Computed values

In experiments on undoped CdCu2Se4Sn (tetragonal, I-42m), the band gap is 0.89 eV. DFT-HSE06 predicts that a Hf-on-Sn substitution in stannite CdCu2Se4Sn (I-42m) (1-in-4 replacement) has a computed largest eigenvalue gap in the neighborhood of the Fermi level of 0.986 eV and a computed HOMO-LUMO energy gap ΔE_HL of 0.986 eV.
PET-OMat-S (machine-learned potential) gives Se5SrY4 (C2/m) an E_form of -1.81 eV/atom.
DFT-HSE06 predicts that the (101) facet of Br4Cl2PdRb2 (I4/mmm) (5.9 Å thick) has a computed band gap of 2.05 eV.
DFT-r2SCAN gives Ta substituting for Ti (site 1 of 3) in Ti10Ga6C (P-31m) (5% Ta) a length of lattice vector a of 7.584 Å, a c-axis lattice parameter of 5.300 Å, an average distance from the impurity site to the 8 nearest atoms of 2.694 Å and a per-atom volume change ΔV/V_0 of 0.232 %.
DFT (LDA) gives the (001) facet of GaTi (I41/amd) (9.6 Å thick) a D(E) averaged from about 0.2 eV below to about 0.2 eV above E_F of 0.809 states/eV per atom.
DFT-PBEsol gives a neutral missing Te atom in BeSeTeZn (Pmm2) (32-atom simulation cell, with respect to the elemental phases) an energy of formation of 2.73 eV.
DFT-HSE06 predicts that the (001) facet of clinopyroxene CoGeO3 (4.9 Å thick) has a maximum local spin moment of 2.616 μB.
DFT-r2SCAN gives Ba2Zn3TlSn4 (P-4m2) a length of lattice vector a of 4.898 Å, a c-axis lattice parameter of 11.36 Å, a density ρ of 7.004 g/cm3, an average distance from each atom to its closest neighbor of 2.959 Å and a mean bond length at the Tl site for 4-fold coordination of 2.927 Å.
MS2 gives Ti3Pd3Ge2Si (P-62m) (remark: doubtful: the average over energy may be far from the value at the Fermi level itself, and can even change the other way) a D(E) averaged from about 0.4 eV below to about 0.4 eV above E_F of 0.594 states/eV per atom.
r2SCAN+D3(BJ) gives a neutral missing O atom (next to 3 Al) in Al2CdO6Sn (P-3m1) (30-atom simulation cell, with respect to the elemental phases) an energy of formation of 7.02 eV.
DFT-r2SCAN gives Bi3S6Sb (Cmc21) an orientationally averaged effective hole mass (harmonic average) of 1.099 m₀.
optB88-vdW predicts that the (001) facet of Ge2Sn (Imma) (12.0-Å-thick slab passivated with hydrogen) has an ionization potential (IP) of 4.48 eV.
r2SCAN+SOC predicts that the (110) facet of GaPtV (I4mm) (9.8 Å thick) has an electron work function of 4.50 eV.
vdW-DF-cx gives the (11-20) facet of La2Zn2Zr3 (R3m) (7.6 Å thick) an electron work function of 2.56 eV.
DFT-r2SCAN gives a neutral Co-on-Fe antisite defect (site 1 of 2) in Co4Fe3 (I4/mmm) (35 atoms/cell) a D(E) averaged from about 0.4 eV below to about 0.4 eV above E_F of 0.494 states/eV per atom, a spin polarisation near the Fermi level of -47.39 %, a total magnetic moment per cell of 79.66 μB and a maximum local spin moment of 3.066 μB.
r2SCAN+rVV10 predicts that a Mn-on-Cu substitution (site 1 of 4) in Cu10Sn3 (P63/m) (1-in-20 replacement) has an energy of substitution of 0.09 eV.
DFT-PBEsol predicts that MnPd4 (I4/m) (remark: not the ground state) has a bulk modulus of 181 GPa.
PET-MAD-S 1.6 (machine-learned potential) gives H2Ra2Te (I4/mmm) an E_form of -1.06 eV/atom.
DFT-PBEsol predicts that AlAs3BGa (Imm2) has a cell volume per atom of 19.5 Å³/atom.
WC predicts that CsFeF4 (P4/nmm) (remark: not the ground state) has a maximum local spin moment of 4.191 μB.
DFT-HSE06 gives the (010) surface of IrNi5 (Amm2) (5.1 Å film) a computed band gap of 0.00 eV.
r2SCAN+rVV10 predicts that the (100) surface of Sc5Co (C2/m) (10.1 Å film) has a surface energy of 1.30 J/m^2.
DFT-HSE06 gives Ge2Mo2Si8W3 (C2/m) a computed band gap of 0.00 eV.
DFT-r2SCAN gives the (001) facet of MoO6Ta2 (P42/mnm) (17.0 Å thick) a surface energy of 2.43 J/m^2.